Calculated properties

PET-OMat-S (machine-learned potential) run on Al3Cu2 in P-3m1, no. 164, +1.6% equibiaxial strain in (10-10) finished: elastic strain energy = 3.646 meV atom⁻¹, mean in-plane stress σ∥ (positive = tensile) = 2.443 GPa
DFT-r2SCAN run on MoNb3Ru2 in P4/mmm, no. 123, +1.5% strain along the [001] axis, no transverse cell relaxation finished: elastic strain energy = 3.806 meV atom⁻¹, uniaxial stress σ (positive in tension) = 5.700 GPa
rVV10 run on α-CF4, +0.5% equibiaxial strain in (001) finished: elastic strain energy = 0.034 meV atom⁻¹, mean in-plane stress σ∥ (positive = tensile) = 0.089 GPa
PET-OMat-S (machine-learned potential) run on HfO4W in P4/nmm, no. 129, -1% equibiaxial strain in (001) finished: elastic strain energy = 4.082 meV atom⁻¹, mean in-plane stress σ∥ (positive = tensile) = -6.153 GPa
DFT-PBEsol run on AlAs8Bi2Ga5In4 in C2, no. 5, [010]–[100] shear strain: +0.75% finished: elastic strain energy = 0.171 meV atom⁻¹, shear stress component = 0.280 GPa
DFT-PBEsol run on ilmenite-type O3SiZn in R-3, no. 148, uniaxially strained by +2.4% along [0001] finished: elastic strain energy = 4.087 meV atom⁻¹, uniaxial stress σ (positive in tension) = 6.320 GPa
MEAM (force field) run on MoPt3 in Pm-3m, no. 221, +1.5% (001) biaxial strain, out-of-plane dimension fixed finished: elastic strain energy = 10.93 meV atom⁻¹, mean in-plane stress σ∥ (positive = tensile) = 7.488 GPa
MACE-MPA-0 (machine-learned potential) run on Ga3Al4P6As in R3m, +2.4% biaxial strain in the (0001) plane finished: elastic strain energy = 13.55 meV atom⁻¹, mean in-plane stress σ∥ (positive = tensile) = 4.144 GPa